Relaxed structures from a DFT study of the aqueous equilibrium [Hf(C2H4NO2)(OH)5]²⁻ + C2H5NO2 ⇌ [Hf(C2H4NO2)2(OH)4]²⁻ + H2O; ligand, in any protonation state: glycinate

They can include metastable forms and fragments. Learned potentials proposed many of the starting structures.

A dissolved species (4 C, 12 H, 1 Hf, 2 N and 8 O atoms, charge -2, singlet), relaxed in B3LYP-D4 in a continuum of water:
27
pbc="F F F"
Hf -0.884 -0.354 0.446
N -2.206 1.337 -0.708
C -1.427 2.286 -1.508
C -0.026 2.441 -0.925
O 0.338 1.536 -0.101
O 0.688 3.398 -1.285
H -2.714 1.827 0.032
H -2.917 0.873 -1.275
H -1.904 3.274 -1.598
H -1.305 1.887 -2.528
N 1.439 -0.541 1.209
C 2.506 -0.919 0.269
C 2.544 -2.417 -0.054
O 1.92 -3.211 0.704
O 3.244 -2.756 -1.045
H 1.485 -1.156 2.025
H 1.633 0.4 1.556
H 2.388 -0.353 -0.665
H 3.503 -0.668 0.675
O -0.753 -2.329 1.107
O -1.077 0.681 2.243
O -0.315 -0.93 -1.465
O -2.911 -0.907 0.522
H 0.151 -2.699 1.074
H -0.479 1.402 2.478
H 0.085 -0.316 -2.094
H -3.004 -1.787 0.913

A dissolved species (4 C, 12 H, 1 Hf, 2 N and 8 O atoms, charge -2, singlet), relaxed in B3LYP-D4 in a continuum of water:
27
pbc="F F F"
Hf -0.877 -0.282 0.371
N -2.008 1.596 -0.694
C -1.118 2.531 -1.387
C 0.264 2.518 -0.743
O 0.512 1.527 0.025
O 1.074 3.428 -1.005
H -2.503 2.07 0.065
H -2.73 1.238 -1.32
H -1.506 3.561 -1.414
H -0.988 2.202 -2.43
N 1.378 -0.722 1.212
C 2.462 -1.102 0.293
C 2.407 -2.566 -0.157
O 3.141 -2.879 -1.132
O 1.675 -3.367 0.491
H 1.334 -1.406 1.971
H 1.621 0.167 1.65
H 2.434 -0.453 -0.593
H 3.452 -0.962 0.764
O -0.935 -2.306 0.867
O -1.005 0.663 2.241
O -0.302 -0.768 -1.569
O -2.943 -0.66 0.355
H -0.063 -2.744 0.834
H -1.756 0.391 2.786
H 0.103 -0.124 -2.163
H -3.124 -1.552 0.683

A dissolved species (4 C, 12 H, 1 Hf, 2 N and 8 O atoms, charge -2, singlet), relaxed in B3LYP-D4 in a continuum of water:
27
pbc="F F F"
Hf 1.255 -0.046 -0.049
N -0.781 -0.505 1.199
C -0.961 -1.921 1.524
C 0.393 -2.603 1.683
O 1.392 -1.972 1.187
O 0.47 -3.713 2.241
H -1.588 -0.138 0.675
H -0.724 0.043 2.06
H -1.474 -2.422 0.688
H -1.568 -2.087 2.427
N -0.277 1.868 -0.315
C -1.06 2.005 -1.555
C -2.354 1.182 -1.568
O -2.898 1.017 -2.692
O -2.816 0.77 -0.467
H -0.905 2.004 0.481
H 0.392 2.638 -0.271
H -1.364 3.054 -1.72
H -0.44 1.711 -2.413
O 0.099 -1.073 -1.448
O 2.118 1.37 -1.336
O 3.095 -0.936 -0.538
O 1.799 0.96 1.69
H 0.502 -1.191 -2.319
H 2.977 1.059 -1.652
H 3.208 -1.785 -0.089
H 1.511 0.711 2.578

A dissolved species (4 C, 12 H, 1 Hf, 2 N and 8 O atoms, charge -2, singlet), relaxed in B3LYP-D4 in a continuum of water:
27
pbc="F F F"
Hf 0.553 -1.128 -0.056
N 1.397 1.104 0.572
C 0.954 1.733 1.827
C -0.406 2.434 1.721
O -0.995 2.682 2.807
O -0.822 2.763 0.574
H 1.322 1.791 -0.181
H 2.392 0.891 0.652
H 0.91 0.976 2.621
H 1.67 2.507 2.16
N -0.704 0.539 -1.305
C -2.032 0.088 -1.722
C -2.054 -1.426 -1.889
O -2.989 -1.973 -2.5
O -1.081 -2.057 -1.341
H -0.132 0.757 -2.123
H -0.774 1.401 -0.747
H -2.383 0.567 -2.649
H -2.762 0.331 -0.933
O 2.052 -1.323 1.403
O 1.79 -0.798 -1.717
O -0.99 -0.853 1.319
O 0.856 -3.205 0.014
H 2.206 -2.256 1.605
H 2.59 -1.339 -1.76
H -0.809 -0.531 2.212
H 0.242 -3.677 -0.564

A dissolved species with 12 outer waters (4 C, 36 H, 1 Hf, 2 N and 20 O atoms, charge -2, singlet), relaxed in B3LYP-D4 in a continuum of water:
63
pbc="F F F"
Hf -0.943 0.117 0.262
N -2.296 1.461 -1.212
C -1.532 2.193 -2.228
C -0.116 2.436 -1.734
O 0.267 1.732 -0.748
O 0.618 3.273 -2.312
H -2.811 2.112 -0.615
H -3.001 0.861 -1.647
H -1.999 3.147 -2.514
H -1.449 1.58 -3.139
N 1.352 0.041 1.037
C 2.413 -0.511 0.179
C 2.263 -2.003 -0.107
O 1.742 -2.732 0.796
O 2.703 -2.435 -1.201
H 1.386 -0.404 1.956
H 1.567 1.025 1.206
H 2.426 0.043 -0.765
H 3.406 -0.384 0.646
O -0.846 -1.694 1.38
O -0.947 1.592 1.762
O -0.483 -0.936 -1.44
O -2.978 -0.287 0.685
H 0.031 -2.116 1.286
H -1.66 1.56 2.413
H 0.218 -0.773 -2.101
H -3.069 -0.998 1.335
O -4.425 1.823 1.522
H -3.764 2.501 1.724
H -3.89 1.038 1.223
O 1.985 -2.411 3.568
H 1.146 -1.954 3.793
H 1.937 -2.521 2.592
O 0.361 -5.032 0.124
H -0.555 -4.718 0.27
H 0.915 -4.242 0.328
O -2.168 -3.813 0.516
H -2.866 -4.08 1.131
H -1.755 -2.98 0.899
O 2.924 1.77 -3.022
H 2.159 2.348 -2.819
H 3.508 1.878 -2.237
O -4.342 -1.078 -1.541
H -3.69 -1.73 -1.88
H -3.924 -0.788 -0.691
O 4.357 2.31 -0.672
H 5.164 2.821 -0.831
H 3.674 2.983 -0.413
O 2.348 4.08 -0.163
H 1.774 3.836 -0.921
H 1.831 3.82 0.639
O -2.231 -2.867 -2.126
H -2.317 -3.326 -1.263
H -1.553 -2.163 -1.932
O -0.532 -1.137 3.978
H -0.418 -0.177 4.033
H -0.724 -1.309 3.012
O 1.751 -0.757 -3.238
H 2.2 -1.344 -2.589
H 2.194 0.118 -3.14
O 0.931 3.418 2.127
H 1.524 3.056 2.802
H 0.209 2.727 2.015

A dissolved species with 12 outer waters (4 C, 36 H, 1 Hf, 2 N and 20 O atoms, charge -2, singlet), relaxed in B3LYP-D4 in a continuum of water:
63
pbc="F F F"
Hf -0.857 0.157 0.545
N -2.038 1.933 -0.579
C -1.179 2.866 -1.317
C 0.217 2.868 -0.714
O 0.517 1.861 0.006
O 1.001 3.812 -0.949
H -2.553 2.43 0.152
H -2.747 1.529 -1.193
H -1.58 3.89 -1.343
H -1.075 2.524 -2.359
N 1.367 -0.318 1.36
C 2.433 -0.692 0.42
C 2.311 -2.114 -0.122
O 1.625 -2.961 0.509
O 2.963 -2.374 -1.177
H 1.319 -1.014 2.107
H 1.639 0.555 1.825
H 2.442 0.014 -0.419
H 3.427 -0.635 0.901
O -0.945 -1.908 1.011
O -0.917 1.147 2.384
O -0.33 -0.391 -1.404
O -2.94 -0.201 0.736
H -0.08 -2.35 0.902
H -0.095 1.564 2.701
H -0.643 -1.269 -1.67
H -3.098 -1.021 1.226
O -2.135 -3.064 -1.183
H -1.742 -2.68 -0.358
H -2.82 -2.411 -1.437
O 1.675 2.296 2.973
H 2.132 2.875 2.315
H 2.243 2.292 3.757
O -1.227 -2.466 3.592
H -1.208 -2.242 2.614
H -1.82 -3.228 3.665
O 3.76 -0.405 -2.839
H 3.509 -1.139 -2.216
H 4.047 -0.852 -3.65
O 1.476 -3.286 3.309
H 1.564 -3.187 2.337
H 0.544 -3.035 3.487
O -3.958 -0.898 -1.651
H -4.901 -1.08 -1.53
H -3.635 -0.592 -0.758
O -4.709 1.686 1.577
H -4.073 2.325 1.966
H -4.113 0.96 1.257
O 1.235 0.754 -3.226
H 0.659 0.326 -2.531
H 2.131 0.371 -3.091
O -2.564 3.246 2.54
H -1.943 2.458 2.512
H -2.627 3.485 3.476
O 2.899 3.812 1.023
H 2.253 3.829 0.269
H 3.035 4.741 1.259
O 2.734 -4.869 -2.243
H 3.321 -4.849 -3.013
H 2.817 -3.966 -1.841
O 0.338 -0.155 -5.628
H 0.252 -1.114 -5.529
H 0.668 0.159 -4.745
